DFT results

* hexagonal gallium(III) nitride, Pd substitutional on Ga, charge 0, spin 3/2, about C3v symmetry, nucleus: Ga with 4 N at 1.94 to 1.95 Å, 3.21 Å from the atom with the most spin, mean of 3 alike: DFT-HSE06 ⁶⁹Ga quadrupolar coupling constant CQ 3.99 MHz, asymmetry parameter η 0.01, spin density integrated over the atom's Voronoi cell 0.004 electrons, s contribution to the site's PAW-sphere spin magnetisation -0.001 electrons, PAW-sphere p spin population of the atom -0.001 electrons, atomic d spin population ρd (PAW sphere) 0.005 electrons
* beta-gallia, S–S defect pair (S_O–S_O), charge +1, spin 1/2, on the O site with 3 Ga at a mean 1.91 Å and the O site with 3 Ga at a mean 1.91 Å, about Ci symmetry, nucleus: Ga with 4 O at 1.83 to 1.86 Å, 4.77 Å from the atom with the most spin, mean of 2 alike: DD-PBE0 on HSE06 geometries (remark: this charge is never the stable one; the sign means little, as η is near 1) ⁶⁹Ga quadrupolar coupling constant CQ -14.6 MHz